Simulation summary

An O atom (bonded to 4 In; to 3 In without the defect; 3.58 Å from the defect) at interstitial H (charge +1; as a hydroxyl; nearest metals Zn at 2.5 Å, In at 2.7 Å, Zn at 2.7 Å, In at 2.8 Å and Ga at 3.1 Å) in amorphous In-Ga-Zn oxide (In:Ga:Zn = 2:3:1) was studied in r2SCAN meta-GGA (remark: not checked against measurements; a learned potential made the glass; includes a lasting rearrangement of the glass; without the cell's charged background, about 0.2 eV higher per unit of positive charge; with the core hole its sign may differ), where its initial-state contribution to the O 1s binding energy shift from the average over O atoms in the defect-free film equals -0.20 eV and its initial-state O 1s core-level binding energy shift relative to the same atom in the defect-free structure equals 0.24 eV.
Within r2SCAN meta-GGA, an O atom (bonded to 1 Ga and 2 Zn; 2.91 Å from the defect) at two interstitial H from a split H2 (charge 0; as one H on metal and a hydroxyl; the metals nearest to either H are Zn at 1.6 Å, Zn at 2.5 Å, In at 2.6 Å, In at 2.6 Å and In at 2.8 Å) in amorphous phase of In-Ga-Zn-O with 1:1:2 cation stoichiometry (remark: not checked against measurements; a learned potential made the glass; with the core hole its sign may differ) is found to have an initial-state contribution to the O 1s binding energy shift from the average over O atoms in the defect-free film of -0.32 eV and an initial-state O 1s core-level binding energy shift relative to the same atom in the defect-free structure of -0.50 eV.
An O atom (bonded to 3 In and 1 Ga; 2.57 Å from the defect) at an O vacancy (charge 0; the missing O was bonded to 2 In and 1 Ga; nearest metals Ga at 1.5 Å, In at 1.9 Å, In at 2.4 Å, In at 3.2 Å and Ga at 3.3 Å) in non-crystalline In-Ga oxide of metal composition In:Ga = 2:1 was studied in r2SCAN meta-GGA (remark: not checked against measurements; a learned potential made the glass; with the core hole its sign may differ), where its initial-state contribution to the O 1s binding energy shift from the average over O atoms in the defect-free film equals 0.16 eV and its initial-state O 1s core-level binding energy shift relative to the same atom in the defect-free structure equals 0.08 eV.
Within r2SCAN meta-GGA, an O atom (bonded to 2 In and 2 Zn; 3.99 Å from the defect) at interstitial H (charge -1; as a hydroxyl; nearest metals Ga at 2.4 Å, In at 2.5 Å, Ga at 2.5 Å, Zn at 2.6 Å and Zn at 2.6 Å) in amorphous In-Ga-Zn oxide (In:Ga:Zn = 5:1:6) (remark: not checked against measurements; a learned potential made the glass; it may ionize in a larger cell; metals trap two of the electrons, and in HSE06 such forms are almost never as stable as charge +1; includes a lasting rearrangement of the glass; without the cell's charged background, about 0.2 eV higher per unit of positive charge; with the core hole its sign may differ) is found to have an initial-state contribution to the O 1s binding energy shift from the average over O atoms in the defect-free film of -0.24 eV and an initial-state O 1s core-level binding energy shift relative to the same atom in the defect-free structure of -0.26 eV.
An O atom (bonded to 2 In and 1 Ga; 3.83 Å from the defect) at interstitial H (charge +1; as a hydroxyl; nearest metals Ga at 2.4 Å, Zn at 2.4 Å, Ga at 2.9 Å, Zn at 3.0 Å and In at 3.3 Å) in amorphous phase of In-Ga-Zn-O with 2:1:2 cation stoichiometry was studied in r2SCAN meta-GGA (remark: not checked against measurements; a learned potential made the glass; without the cell's charged background, about 0.2 eV higher per unit of positive charge; with the core hole its sign may differ), where its initial-state contribution to the O 1s binding energy shift from the average over O atoms in the defect-free film equals 0.68 eV and its initial-state O 1s core-level binding energy shift relative to the same atom in the defect-free structure equals 0.16 eV.
An O atom (bonded to 2 In and 1 Ga; 3.46 Å from the defect) at an O vacancy with one H 3.5 Å away (charge -1; as H on metal; the missing O was bonded to 1 In and 3 Zn; the metals nearest to the vacant site are In at 1.6 Å, In at 1.8 Å, Zn at 2.0 Å, Zn at 3.6 Å and In at 3.9 Å) in amorphous InGaZnO4 quenched at 270 K/ps was studied in r2SCAN meta-GGA (remark: not checked against measurements; a learned potential made the glass; metals trap two of the electrons, and in HSE06 such forms are almost never as stable as charge +1; includes a lasting rearrangement of the glass; without the cell's charged background, about 0.2 eV higher per unit of positive charge; with the core hole its sign may differ), where its initial-state contribution to the O 1s binding energy shift from the average over O atoms in the defect-free film equals 0.15 eV and its initial-state O 1s core-level binding energy shift relative to the same atom in the defect-free structure equals 0.01 eV.
Within r2SCAN meta-GGA, an O atom (bonded to 3 In; 3.09 Å from the defect) at interstitial H (charge +1; as a hydroxyl; nearest metals In at 2.6 Å, In at 2.6 Å, In at 2.9 Å, In at 3.4 Å and In at 3.5 Å) in non-crystalline In-Zn oxide of metal composition In:Zn = 2:1 (remark: not checked against measurements; a learned potential made the glass; without the cell's charged background, about 0.2 eV higher per unit of positive charge; with the core hole its sign may differ) is found to have an initial-state contribution to the O 1s binding energy shift from the average over O atoms in the defect-free film of 0.06 eV and an initial-state O 1s core-level binding energy shift relative to the same atom in the defect-free structure of -0.05 eV.
Within r2SCAN meta-GGA, an O atom (bonded to 2 In and 1 Ga; 3.86 Å from the defect) at an O vacancy holding one H (charge -1; as H on metal; the missing O was bonded to 3 In and 1 Ga; nearest metals Ga at 1.7 Å, In at 2.0 Å, In at 2.4 Å, In at 2.7 Å and In at 2.9 Å) in amorphous In-Ga oxide (In:Ga = 1:1) (remark: not checked against measurements; a learned potential made the glass; the structure isn't a minimum in HSE06; it may ionize in a larger cell; metals trap two of the electrons, and in HSE06 such forms are almost never as stable as charge +1; without the cell's charged background, about 0.2 eV higher per unit of positive charge; with the core hole its sign may differ) is found to have an initial-state contribution to the O 1s binding energy shift from the average over O atoms in the defect-free film of -0.13 eV and an initial-state O 1s core-level binding energy shift relative to the same atom in the defect-free structure of 0.27 eV.
Within r2SCAN meta-GGA, an O atom (of a hydroxyl; neighbours Zn at 2.04 Å (which has 4 O), Zn at 2.12 Å (4 O), In at 2.36 Å (5 O); H at 0.974 Å; 0.97 Å from the defect) at interstitial H (charge -1; as a hydroxyl; nearest metals Zn at 2.3 Å, Zn at 2.5 Å, In at 2.8 Å, Zn at 3.3 Å and In at 3.3 Å) in non-crystalline In-Zn oxide of metal composition In:Zn = 1:1 (remark: not checked against measurements; a learned potential made the glass; it may ionize in a larger cell; metals trap two of the electrons, and in HSE06 such forms are almost never as stable as charge +1; without the cell's charged background, about 0.2 eV higher per unit of positive charge; with the core hole its sign may differ) is found to have an initial-state contribution to the O 1s binding energy shift from the average over O atoms in the defect-free film of 0.85 eV and an initial-state O 1s core-level binding energy shift relative to the same atom in the defect-free structure of 0.90 eV.
Within r2SCAN meta-GGA, an O atom (bonded to 3 In; 2.70 Å from the defect) at an O vacancy holding one H (charge +1; as H on metal; the missing O was bonded to 4 In; nearest metals In at 2.2 Å, In at 2.3 Å, In at 2.3 Å, In at 2.6 Å and In at 3.9 Å) in amorphous In2O3 (remark: not checked against measurements; a learned potential made the glass; without the cell's charged background, about 0.2 eV higher per unit of positive charge; with the core hole its sign may differ) is found to have an initial-state contribution to the O 1s binding energy shift from the average over O atoms in the defect-free film of -0.06 eV and an initial-state O 1s core-level binding energy shift relative to the same atom in the defect-free structure of 0.22 eV.
An O atom (bonded to 2 In and 2 Zn; to 1 In and 2 Zn without the defect; 2.99 Å from the defect) at an O vacancy (charge 0; the missing O was bonded to 1 In and 3 Zn; nearest metals In at 1.4 Å, Zn at 1.9 Å, Zn at 2.0 Å, Zn at 2.2 Å and Zn at 3.2 Å) in amorphous phase of In-Ga-Zn-O with 2:1:3 cation stoichiometry was studied in r2SCAN meta-GGA (remark: not checked against measurements; a learned potential made the glass; with the core hole its sign may differ), where its initial-state contribution to the O 1s binding energy shift from the average over O atoms in the defect-free film equals -0.20 eV and its initial-state O 1s core-level binding energy shift relative to the same atom in the defect-free structure equals 0.04 eV.
An O atom (bonded to 3 In and 1 Zn; 3.49 Å from the defect) at interstitial H (charge -1; as a hydroxyl; nearest metals Zn at 2.4 Å, Zn at 2.4 Å, Ga at 2.8 Å, In at 2.9 Å and Ga at 3.0 Å) in amorphous phase of In-Ga-Zn-O with 2:1:1 cation stoichiometry was studied in r2SCAN meta-GGA (remark: not checked against measurements; a learned potential made the glass; it may ionize in a larger cell; metals trap two of the electrons, and in HSE06 such forms are almost never as stable as charge +1; without the cell's charged background, about 0.2 eV higher per unit of positive charge; with the core hole its sign may differ), where its initial-state contribution to the O 1s binding energy shift from the average over O atoms in the defect-free film equals -0.29 eV and its initial-state O 1s core-level binding energy shift relative to the same atom in the defect-free structure equals -0.32 eV.
Within r2SCAN meta-GGA, an O atom (bonded to 2 In and 1 Zn; to 2 In and 2 Zn without the defect; 3.07 Å from the defect) at an O vacancy (charge 0; the missing O was bonded to 2 In and 2 Zn; nearest metals In at 1.5 Å, Zn at 1.9 Å, Zn at 2.4 Å, In at 2.5 Å and Zn at 2.9 Å) in non-crystalline In-Zn oxide of metal composition In:Zn = 1:2 (remark: not checked against measurements; a learned potential made the glass; includes a lasting rearrangement of the glass; with the core hole its sign may differ) is found to have an initial-state contribution to the O 1s binding energy shift from the average over O atoms in the defect-free film of 0.18 eV and an initial-state O 1s core-level binding energy shift relative to the same atom in the defect-free structure of -0.25 eV.
An O atom (bonded to 4 In; 3.12 Å from the defect) at interstitial H (charge -1; as a hydroxyl; nearest metals Zn at 2.4 Å, In at 2.6 Å, In at 2.9 Å, In at 3.0 Å and In at 3.0 Å) in non-crystalline In-Zn oxide of metal composition In:Zn = 5:1 was studied in r2SCAN meta-GGA (remark: not checked against measurements; a learned potential made the glass; the structure isn't a minimum in HSE06; it may ionize in a larger cell; metals trap two of the electrons, and in HSE06 such forms are almost never as stable as charge +1; includes a lasting rearrangement of the glass; without the cell's charged background, about 0.2 eV higher per unit of positive charge; with the core hole its sign may differ), where its initial-state contribution to the O 1s binding energy shift from the average over O atoms in the defect-free film equals -0.20 eV and its initial-state O 1s core-level binding energy shift relative to the same atom in the defect-free structure equals -0.20 eV.
An O atom (bonded to 1 Ga and 3 Zn; 3.20 Å from the defect) at an O vacancy (charge 0; the missing O was bonded to 3 In and 1 Zn; nearest metals Zn at 1.7 Å, In at 2.0 Å, In at 2.2 Å, In at 2.8 Å and Zn at 3.0 Å) in amorphous In-Ga-Zn oxide (In:Ga:Zn = 5:1:3) was studied in r2SCAN meta-GGA (remark: not checked against measurements; a learned potential made the glass; it may ionize in a larger cell; with the core hole its sign may differ), where its initial-state contribution to the O 1s binding energy shift from the average over O atoms in the defect-free film equals 0.00 eV and its initial-state O 1s core-level binding energy shift relative to the same atom in the defect-free structure equals -0.01 eV.
Within r2SCAN meta-GGA, an O atom (bonded to 3 Ga and 1 Zn; 3.06 Å from the defect) at an O vacancy with one H 3.9 Å away (charge -1; as H on metal; the missing O was bonded to 2 Ga and 2 Zn; the metals nearest to the vacant site are Ga at 1.4 Å, Ga at 1.7 Å, Ga at 2.1 Å, Ga at 3.0 Å and Ga at 3.6 Å) in amorphous Ga-Zn oxide (Ga:Zn = 5:1) (remark: not checked against measurements; a learned potential made the glass; metals trap two of the electrons; without the cell's charged background, about 0.2 eV higher per unit of positive charge; with the core hole its sign may differ) is found to have an initial-state contribution to the O 1s binding energy shift from the average over O atoms in the defect-free film of 0.50 eV and an initial-state O 1s core-level binding energy shift relative to the same atom in the defect-free structure of -0.30 eV.
Within r2SCAN meta-GGA, an O atom (of a hydroxyl; neighbours Zn at 2.16 Å (which has 4 O), Zn at 2.19 Å (4 O), Zn at 2.19 Å (4 O); H at 0.974 Å; 0.97 Å from the defect) at interstitial H (charge -1; as a hydroxyl; nearest metals Zn at 2.3 Å, Zn at 2.5 Å, Zn at 2.8 Å, Zn at 3.0 Å and Zn at 3.4 Å) in non-crystalline Ga-Zn oxide of metal composition Ga:Zn = 1:5 (remark: not checked against measurements; a learned potential made the glass; metals trap two of the electrons, and in HSE06 such forms are almost never as stable as charge +1; includes a lasting rearrangement of the glass; without the cell's charged background, about 0.2 eV higher per unit of positive charge; with the core hole its sign may differ) is found to have an initial-state contribution to the O 1s binding energy shift from the average over O atoms in the defect-free film of 0.47 eV and an initial-state O 1s core-level binding energy shift relative to the same atom in the defect-free structure of 0.93 eV.
An O atom (bonded to 1 In and 2 Ga; 3.16 Å from the defect) at an O vacancy (charge 0; the missing O was bonded to 1 Ga and 2 Zn; nearest metals Zn at 1.5 Å, Ga at 1.7 Å, Zn at 1.9 Å, Ga at 3.2 Å and In at 3.6 Å) in amorphous phase of In-Ga-Zn-O with 1:4:1 cation stoichiometry was studied in r2SCAN meta-GGA (remark: not checked against measurements; a learned potential made the glass; includes a lasting rearrangement of the glass; with the core hole its sign may differ), where its initial-state contribution to the O 1s binding energy shift from the average over O atoms in the defect-free film equals -0.19 eV and its initial-state O 1s core-level binding energy shift relative to the same atom in the defect-free structure equals 0.01 eV.
An O atom (bonded to 2 Ga and 1 Zn; 2.76 Å from the defect) at an O vacancy holding one H (charge -1; as H on metal; the missing O was bonded to 1 Ga and 3 Zn; nearest metals Zn at 1.7 Å, Ga at 1.7 Å, Zn at 1.8 Å, Zn at 2.1 Å and Zn at 3.7 Å) in non-crystalline Ga-Zn oxide of metal composition Ga:Zn = 1:1 was studied in r2SCAN meta-GGA (remark: not checked against measurements; a learned potential made the glass; it may ionize in a larger cell; metals trap two of the electrons; without the cell's charged background, about 0.2 eV higher per unit of positive charge; with the core hole its sign may differ), where its initial-state contribution to the O 1s binding energy shift from the average over O atoms in the defect-free film equals 0.05 eV and its initial-state O 1s core-level binding energy shift relative to the same atom in the defect-free structure equals -0.13 eV.
An O atom (bonded to 3 Ga; 2.84 Å from the defect) at an O vacancy holding one H (charge +1; as H on metal; the missing O was bonded to 1 Ga and 3 Zn; nearest metals Ga at 1.8 Å, Zn at 2.0 Å, Zn at 2.3 Å, Zn at 2.8 Å and Ga at 3.4 Å) in amorphous In-Ga-Zn oxide (In:Ga:Zn = 1:3:6) was studied in r2SCAN meta-GGA (remark: not checked against measurements; a learned potential made the glass; without the cell's charged background, about 0.2 eV higher per unit of positive charge; with the core hole its sign may differ), where its initial-state contribution to the O 1s binding energy shift from the average over O atoms in the defect-free film equals 0.43 eV and its initial-state O 1s core-level binding energy shift relative to the same atom in the defect-free structure equals -0.09 eV.
Within r2SCAN meta-GGA, an O atom (bonded to 3 Ga; 3.91 Å from the defect) at an O vacancy (charge +2; the missing O was bonded to 3 Ga; nearest metals Ga at 1.9 Å, Ga at 2.2 Å, Ga at 2.9 Å, Ga at 3.0 Å and Ga at 3.2 Å) in amorphous Ga2O3 (remark: not checked against measurements; a learned potential made the glass; includes a lasting rearrangement of the glass; without the cell's charged background, about 0.2 eV higher per unit of positive charge; with the core hole its sign may differ) is found to have an initial-state contribution to the O 1s binding energy shift from the average over O atoms in the defect-free film of 0.25 eV and an initial-state O 1s core-level binding energy shift relative to the same atom in the defect-free structure of 0.34 eV.
An O atom (bonded to 3 In and 1 Zn; 3.89 Å from the defect) at an O vacancy holding one H (charge -1; as H on metal; the missing O was bonded to 3 In and 1 Zn; nearest metals In at 2.1 Å, In at 2.1 Å, Zn at 2.2 Å, In at 2.6 Å and Zn at 3.7 Å) in amorphous phase of In-Ga-Zn-O with 10:1:1 cation stoichiometry was studied in r2SCAN meta-GGA (remark: not checked against measurements; a learned potential made the glass; it may ionize in a larger cell; metals trap two of the electrons, and in HSE06 such forms are almost never as stable as charge +1; without the cell's charged background, about 0.2 eV higher per unit of positive charge; with the core hole its sign may differ), where its initial-state contribution to the O 1s binding energy shift from the average over O atoms in the defect-free film equals -0.22 eV and its initial-state O 1s core-level binding energy shift relative to the same atom in the defect-free structure equals -0.26 eV.
Within r2SCAN meta-GGA, an O atom (bonded to 1 In and 2 Ga; 2.55 Å from the defect) at interstitial H (charge -1; as H on metal; nearest metals In at 1.9 Å, In at 1.9 Å, Ga at 3.2 Å, Ga at 3.3 Å and Ga at 3.3 Å) in amorphous phase of In-Ga-Zn-O with 3:1:1 cation stoichiometry (remark: not checked against measurements; a learned potential made the glass; usually not the lowest form at this charge; without the cell's charged background, about 0.2 eV higher per unit of positive charge; with the core hole its sign may differ) is found to have an initial-state contribution to the O 1s binding energy shift from the average over O atoms in the defect-free film of -0.23 eV and an initial-state O 1s core-level binding energy shift relative to the same atom in the defect-free structure of -0.25 eV.
An O atom (neighbours Zn at 1.91 Å (which has 4 O), Zn at 1.92 Å (4 O), Zn at 1.99 Å (4 O), Zn at 2.05 Å (4 O); 3.51 Å from the defect) at an O vacancy holding one H (charge +1; as H on metal; the missing O was bonded to 1 Ga and 3 Zn; nearest metals Ga at 1.8 Å, Zn at 2.0 Å, Zn at 2.3 Å, Zn at 3.1 Å and Ga at 3.4 Å) in amorphous Ga-Zn oxide (Ga:Zn = 1:2) was studied in r2SCAN meta-GGA (remark: not checked against measurements; a learned potential made the glass; includes a lasting rearrangement of the glass; without the cell's charged background, about 0.2 eV higher per unit of positive charge; with the core hole its sign may differ), where its initial-state contribution to the O 1s binding energy shift from the average over O atoms in the defect-free film equals 0.00 eV and its initial-state O 1s core-level binding energy shift relative to the same atom in the defect-free structure equals 0.87 eV.